DFT results

Task: estimate the r²SCAN ΔSCF result for a N monovacancy complexed with Mg at the B position in boron nitride (BN) [F4̄3m] (charge +2, atom: B with 3 N at 1.46 Å, 1.9 Å from the defect) (remark: such values missed their lab check, which had only other elements; less sure, as charge may have moved towards the hole).
Answer: core-level B 1s binding-energy shift (relative to the perfect crystal) 1.77 eV and final-state (screening) part of the B 1s shift (relative to the perfect crystal) -0.36 eV

Task: estimate the HSE06 ΔSCF on r²SCAN+rVV10 geometries result for a B atom (in BF2; bonded to 2 F, and to 2 O of the surface) of reacted BF3 (split into BF2 (on Hf and O) and F (on Hf)) on bare monoclinic HfO2(001) (coverage 0.95 per nm²) (remark: not checked against measurements; the surface is metastable, as it has a lower form; other products may be lower).
Answer: core-level B 1s binding-energy shift (relative to B bonded to 3 F in gaseous BF3) -3.73 eV